First-principles data

HISS gives rhombohedral indium gallium phosphide InGa6P7 (space group R3) a calculated band gap of 2.6 eV.
GGA-PBEsol gives ZrNb2Ti3Ge2Si (space group Amm2) (+2.4% biaxial strain in the (010) plane) a calculated band gap of 0.0 eV.
TM predicts that B2 RhGa (space group Pm-3m) has a calculated band gap of 0.0 eV.
GGA-PBEsol gives tetragonal AlB4N5 (space group I-4m2) (-1.5% biaxial strain in the (100) plane, other dimensions held) a calculated band gap of 3.0 eV.
RS-DDH predicts that orthorhombic Cs4Ca2Cl4IBr3 (space group Amm2) (+1% uniaxial strain along [010]) (remark: doubtful: differences from other cells or methods may come from unequal k-meshes, smearings or other settings) has a calculated band gap of 6.9 eV.
HSE predicts that Ba2Au3Se2Te2 (space group I4/mmm) has a calculated band gap of 0.0 eV.
GGA-PBEsol predicts that orthorhombic beryllium mercury cadmium sulfide BeHgCdS3 (space group Imm2) (on the lattice of BeHgZnS3) has a calculated band gap of 1.1 eV.
HSE predicts that orthorhombic SnSi2O6 (space group C222) (C222 order with 33% unlike pairs) has a calculated band gap of 4.6 eV.